According to r2SCAN+rVV10, an adatom of Pd on free-standing monolayer GaS (remark: not checked against measurements) has a binding energy of the free neutral atom to the sheet (positive if bound) of 2.29 eV.

According to rev-vdW-DF2, Si adatom on a freestanding MoSi$_{2}$N$_{4}$ monolayer (remark: not checked against measurements) has a binding energy of the free neutral atom to the sheet (positive if bound) of 0.80 eV.

According to rev-vdW-DF2, an adatom of N on free-standing monolayer 1T-ZrS2 (remark: the same atoms are lower as another defect; not checked against measurements) has a binding energy of the free neutral atom to the sheet (positive if bound) of 2.33 eV.

According to rev-vdW-DF2, an adatom of In on free-standing monolayer 1T-PtS2 (remark: not checked against measurements) has a binding energy of the free neutral atom to the sheet (positive if bound) of 1.86 eV.

At the rev-vdW-DF2 level, a 2% biaxially compression-strained free-standing 2H-WS$_{2}$ monolayer carrying a single Ni adatom (remark: not checked against measurements) shows a binding energy of the free neutral atom to the sheet (positive if bound) of 3.10 eV.

At the HSE06 level, a single K atom adsorbed on free-standing pentagonal PdSe$_{2}$ monolayer (remark: not checked against measurements) shows a binding energy of the free neutral atom to the sheet (positive if bound) of 1.72 eV.

At the rev-vdW-DF2 level, Pd adatom on a freestanding 1T-phase ZrSe$_{2}$ monolayer (remark: not checked against measurements) shows a binding energy of the free neutral atom to the sheet (positive if bound) of 3.62 eV.